When a two-dimensional crystal of PuBr₃ (Cmcm) (1-layer) is calculated with LDA+U, the E_vac − E_VBM is 7.0 eV.

When the (010) surface of MgCdZn2Se4 (Cm) (8.2 Å film) is calculated with DFT (LDA), the E_vac − E_VBM is 5.9 eV.

We ran TASK on a Cs₂AgAuTe₂(11-20) slab (P-6m2) (7.1 Å slab) and found that its E_vac − E_VBM is 4.1 eV.

When a SrVO₃(010) slab (P2₁/m) (4.0 Å slab) is calculated with DFT (r2SCAN), the E_vac − E_VBM is 3.2 eV.

We ran hybrid DFT (HSE06) on a CsVCl₆(110) slab (F-43m) (10.6 Å slab) and found that its E_vac − E_VBM is 8.0 eV.

When a MgZn₂N₂(11-20) slab (P-3m1) (9.9 Å slab) is calculated with DFT (r2SCAN), the E_vac − E_VBM is 4.5 eV.

We ran rVV10 on a two-dimensional crystal of ZrSn₄S₁₀ (C2/m) (1-layer) and found that its E_vac − E_VBM is 6.8 eV.

We ran DFT (r2SCAN) on a Sr₂ZnNAs(100) slab (P2₁/m) (19.5 Å slab) and found that its E_vac − E_VBM is 2.2 eV.

We ran HISS on a Cd₂Mn₃O₈(110) slab (C2/m) (10.0 Å slab) (remark: not the ground state) and found that its E_vac − E_VBM is 7.7 eV.

When a two-dimensional crystal of ordered W₀.₅Mo₀.₅S₂ (Cmm2) (3-layer) is calculated with HSEsol, the E_vac − E_VBM is 5.8 eV.

We ran HISS on a S atom occupying a Se lattice site (S(Se)) (site 2 of 5) in a sheet of ordered W₀.₄Mo₀.₆Se₂ (1/20 substitution) (remark: doubtful) and found that its E_vac − E_VBM is 5.8 eV.

We ran HISS+SOC on a Li₂Ba₂ZrS₅(010) slab (C2/m) (4.0 Å slab) and found that its E_vac − E_VBM is 6.3 eV.

When a Cd₄SSe₂Te(100) slab (I-42m) (15.3 Å slab) is calculated with DFT (PBEsol) (remark: doubtful: the cell's symmetry or starting geometry may have kept it from a lower structure), the E_vac − E_VBM is 4.8 eV.

When a Ga₂Al₂NP₃(11-20) slab (P3m1) (3.7 Å slab) is calculated with PBEsol+D3, the E_vac − E_VBM is 5.7 eV.

When a sheet of Nb2Mo2O11 (R-3m) (2 layers) is calculated with mTASK, the E_vac − E_VBM is 9.2 eV.

When an InAl₃N₂As₂(11-20) slab (P3m1) (9.1 Å slab) is calculated with DFT (LDA), the E_vac − E_VBM is 5.0 eV.

We ran TM on a CaAuAs(11-20) slab (P6₃mc) (8.8 Å slab) and found that its E_vac − E_VBM is 4.2 eV.

We ran TASK on a BaSi₂(001) slab (P4₃32) (5.0 Å slab) and found that its E_vac − E_VBM is 2.6 eV.

When a Tl₅BiSe₄(110) slab (C2/m) (8.3 Å slab) is calculated with DFT (LDA), the E_vac − E_VBM is 4.9 eV.

When a two-dimensional crystal of CaS₂C₂O₆F₆ (R-3) (1-layer) is calculated with HSE06+D3, the E_vac − E_VBM is 9.4 eV.

We ran TASK on a SrSnS₂(010) slab (Cm) (11.7 Å slab) and found that its E_vac − E_VBM is 3.9 eV.

When a (11-20)-cut slab of AgInSe₂ (roughly 9 angstroms thick, using the ordered phase's crystallographic axes, outermost selenium atoms replaced by tellurium) is calculated with DFT (LDA), the E_vac − E_VBM is 5.4 eV.

When a SrO₃(100) slab (Aea2) (14.7 Å slab) is calculated with mBEEF, the E_vac − E_VBM is 4.5 eV.

When a Ra₂TeF₂(100) slab (I4/mmm) (8.9 Å slab) is calculated with DFT (r2SCAN), the E_vac − E_VBM is 2.3 eV.